DFT results

GaHf$_2$N [#194], (10$\bar{1}$2) surface plane by r²SCAN+rVV10 => surface energy 2.18 J/m2